First-principles data

We ran HSE06 on TiZr<sub>2</sub>N<sub>3</sub> (Immm, orthorhombic) and found that its formation energy is -1.79 eV per atom. We ran r²SCAN on Al<sub>5</sub>Pt<sub>4</sub>Ir (P4/m, tetragonal) and found that its volume is 14.2 Å³ per atom. We ran mTASK on AuRb<sub>2</sub>Cl (R3m, rhombohedral) (remark: doubtful) and found that its hole mass (harmonic mean over directions) is 4.792 m_e. We ran r²SCAN+rVV10 on Tl3SeCl (C2/m) and found that its volume is 31.3 Å³ per atom. When CuSbN<sub>2</sub> (I-42d, tetragonal) is calculated with r²SCANh, the volume is 13.2 Å³ per atom. We ran r²SCAN on Zn<sub>5</sub>Au (P-62m, hexagonal) (biaxially strained by -1% in the (0001) plane) and found that its volume is 14.3 Å³ per atom. When FrNa2AsS4 (I-42m) (+0.75% biaxial strain in the (100) plane) is calculated with r²SCAN, the energy relative to the unstrained cell is 0.376 meV/atom and the mean in-plane stress, positive in tension is 0.272 GPa. When Nb3TiRh2 (P4mm) is calculated with PBEsol, the volume is 16.0 Å³ per atom. Experiment gives unstrained GaN (cubic, F-43m) a band gap of 3.23 eV (300 K). We ran TASK on zinc-blende GaN (F-43m) (+2.4% biaxial strain in the (110) plane, other dimensions held) and found that its calculated smallest direct gap is 2.369 eV. We ran MACE-MPA-0 (machine-learned potential) on chalcopyrite AgAlSe2 (I-42d) and found that its energy relative to the P-4m2 structure is -34.79 meV/atom. When VPdNi (P-6m2) is calculated with PBEsol, the density of states within about 0.2 eV of the Fermi level is 0.801 states/eV per atom and the mean Fermi velocity is 3.755 10⁵ m/s. We ran PBEsol on AlGaZn (F-43m, cubic) and found that its elastic constant C44 is 24.49 GPa, its Drude plasma energy (mean over directions) is 8.035 eV, its resistivity times mean free path, ρλ (mean over directions) is 9.459 10⁻¹⁶ Ω m², its Poisson's ratio (Hill average) is 0.379, its longitudinal speed of sound in a polycrystal is 4.292 km/s and its transverse speed of sound in a polycrystal is 1.898 km/s. We ran r²SCAN on CdN<sub>6</sub> (C2, monoclinic) (uniaxial strain ∥ [100]: +1.2%) and found that its volume is 14.4 Å³ per atom. When BeMg3SeTe3 (Cm) is calculated with r²SCAN+D3(BJ), the mean electronic relative permittivity is 5.301 and the long-wavelength refractive index (mean over directions) is 2.303. We ran HSE06 on Hg<sub>6</sub>S<sub>5</sub>Se (Pmm2, orthorhombic) and found that its formation energy is -0.23 eV per atom. When AlIn<sub>3</sub>P<sub>3</sub>Sb (Pmm2, orthorhombic) (biaxially strained by +3% in the (100) plane) is calculated with HSE06, the volume is 27.5 Å³ per atom. When GaRbBr<sub>2</sub>Cl (P-1, triclinic) is calculated with r²SCAN+D3(BJ)-ATM (remark: doubtful: it includes the strain energy of another functional's geometry), the energy of mixing from RbGaCl3 and RbGaBr3 in the C2/m structure is -0.922 meV/atom. We ran LDA on rock-salt InN (Fm-3m) (-0.5% uniaxial strain along [111]) and found that its energy relative to the unstrained cell is 0.277 meV/atom and its uniaxial stress, positive in tension is -1.512 GPa. When Ti<sub>2</sub>Lu<sub>2</sub>O<sub>7</sub> (C2/m, monoclinic) (uniaxial strain ∥ [001]: -1.5%) is calculated with r²SCAN+SOC, the calculated band gap is 4.04 eV. We ran vdW-DF-C09 on AgAuHf (I4mm, tetragonal) and found that its volume is 18.0 Å³ per atom. When Au<sub>3</sub>V (Pm-3m, cubic) is calculated with MS1, the volume is 16.8 Å³ per atom. When La<sub>2</sub>SrS<sub>2</sub>F<sub>4</sub> (I4/mmm, tetragonal) (under biaxial strain of +1% in the (001) plane, other dimensions fixed) is calculated with r²SCAN (remark: without LO-TO splitting), the highest zone-center phonon is 371 cm⁻¹. We ran PBEsol on MgZn3Te4 (P-43m) (+1.5% biaxial strain in the (110) plane) (remark: doubtful) and found that its static dielectric constant is 10.9. We ran r²SCAN on AlCuGe (F-43m, cubic) and found that its volume is 16.6 Å³ per atom.